compound	case	functional	calculated band gap E_g [eV]
Ta-W compound TaW	(100) film, about 11 Å thick, with Nb for the outermost W	GGA-PBEsol	0.00